Simulation summary

formula; case; theory; remark; Ea for desorption of the gaseous product (Arrhenius, 250 °C) [eV]; log10 of the frequency factor for desorption of the gaseous product in s⁻¹ at 250 °C; log10[k_des(product) (s⁻¹)] at 250 °C
a-SiO2 (4.1 OH/nm²); "reaction O-H* + Hf(NEtMe)4 → O-Hf(NEtMe)3* + HNEtMe (Hf(NEtMe)4 = tetrakis(ethylmethylamido)hafnium) at a full inhibitor layer of (dimethylamino)trimethylsilane (bound by SiMe3(NMe2) + H* → SiC3H9* + C2H7N; 2.8 per nm²), less one molecule per cell,, surface cell area 1.45 nm², p = 10 Pa"; transition-state theory on r2SCAN+rVV10; "not checked against measurements; one patch of a glass that a learned potential made; the slab has a lower form; with estimated vibrations"; 0.61; 18.1; 12.2